DFT results

Compound & Case & Theory & Remark & Energy of reaction between the separated reactants and the separated products [eV] & Reaction energy with products still adsorbed, relative to the separated reactants [eV] \\
\hline
Ge(111) terminated with one H per outermost Ge atom & etch step (*Ge)SiCl3 + Cl(g) → *Ge• + SiCl4(g) (Cl• breaking the last Si-Ge back bond, from the Si side), 1.25 nm² slab cell & HSE06-D3(BJ)//r2SCAN+rVV10 & not checked against measurements; its electronic state is in doubt; without the halogen atom's spin-orbit coupling & -1.19 & -1.61 \\